{"formula": "formation of [TaOF2(OH)3]²⁻(aq) and H⁺(aq) from [TaF2(OH)4]⁻(aq)", "xc": "LC-ωPBE-D3(BJ)/SMD//B3LYP-D4 with no outer waters and a literature proton hydration energy", "remark": "the same calculation in ωB97M-V/SMD missed its lab check; the method's mean absolute error on like measurements is 4.1 log units", "acid dissociation constant (pKa) at 25 °C": 12.9}
{"formula": "[Ga(NO3)(H2O)5]2+ = [Ga(NO3)(OH)(H2O)4]+ + H+ (aqueous)", "case": "ligand, in any protonation state: nitrate", "xc": "LC-ωPBE-D3(BJ)/SMD//B3LYP-D4 with no outer waters and a literature proton hydration energy", "remark": "the same calculation in ωB97M-V/SMD missed its lab check; the method's mean absolute error on like measurements is 4.1 log units", "acid dissociation constant (pKa) at 25 °C": -0.6}